{"compound": "MgZn3Se4", "space_group": "No. 215", "system": "temperature: 300", "method": "Boltzmann equation in PET-MAD, on a structure that the potential relaxed and DFT didn't", "share of the lattice thermal conductivity that is tunnelling between modes at 300 K by the Boltzmann equation in a learned potential [%]": 1.60, "share of the heat-carrying phonons' scattering that is by four-phonon collisions at 300 K by the Boltzmann equation in a learned potential [%]": 15.6, "free path beyond which half of the heat is carried at 300 K by the Boltzmann equation in a learned potential [nm]": 113.7, "lattice thermal conductivity along a at 300 K by the Boltzmann equation in a learned potential [W/(m K)]": 14.50, "lattice thermal conductivity along b at 300 K by the Boltzmann equation in a learned potential [W/(m K)]": 14.50, "lattice thermal conductivity along c at 300 K by the Boltzmann equation in a learned potential [W/(m K)]": 14.50}
{"compound": "BiNi2O4", "space_group": "Fd-3m", "system": "(111) surface", "method": "r2SCAN meta-GGA", "work function [eV]": 3.44}
{"compound": "TaNi2Te2", "space_group": "P-3m1", "method": "r2SCAN meta-GGA", "density [g/cm³]": 8.51, "energy above competing phases [meV/atom]": 189, "cohesive energy [eV/atom]": 4.57, "states at Fermi level [per eV per atom]": 0.57}
{"compound": "HgZn2SbI3", "space_group": "No. 25", "method": "r2SCAN+rVV10, without spin-orbit coupling, averaged at 300 K", "mean hole mass [mₑ]": 0.37}